First-principles data

When a sheet of Sn2PtSSe5 (+3% biaxial strain in its plane) is calculated with DFT-PBE (remark: doubtful), the ionization potential (IP) is 5.89 eV. We ran DFT-PBEsol on a sheet of Bi2InSbS6 (remark: doubtful) and found that its ionization potential (IP) is 5.82 eV. When a sheet of WMoTe4 is calculated with DFT-PBE, the ionization potential (IP) is 4.70 eV. We ran DFT (LDA) on a sheet of BiSbSe3 (-2% biaxial strain in its plane) (remark: doubtful) and found that its ionization potential (IP) is 5.48 eV. We ran HSE06@PBE on a nanosheet of strontium bismuth telluride (SrBi2Te4) and found that its ionization potential (IP) is 5.88 eV. We ran DFT-PBEsol on a nanosheet of Bi2Sb4Se3Te6 and found that its ionization potential (IP) is 5.18 eV. We ran DFT-PBEsol on a nanosheet of HfSSe (+2% in-plane biaxial strain) and found that its ionization potential (IP) is 5.86 eV. When a nanosheet of platinum(IV) selenide (PtSe2) is calculated with DFT-PBE, the ionization potential (IP) is 5.73 eV. We ran DFT-PBEsol on a nanosheet of Hg3AsSe4I (+0.5% in-plane biaxial strain) (remark: doubtful) and found that its ionization potential (IP) is 5.73 eV. We ran TPSS on a nanosheet of palladium(II) selenite (PdSeO3) and found that its ionization potential (IP) is 5.30 eV. We ran DFT-PBE on a nanosheet of tungsten molybdenum sulfide (WMo2S6) (+1.2% in-plane biaxial strain) and found that its ionization potential (IP) is 5.80 eV. When a nanosheet of ordered Ge0.5Sn0.5SSe (uniaxial ε = +2.4% along the shortest lattice translation) is calculated with DFT (LDA), the ionization potential (IP) is 6.35 eV.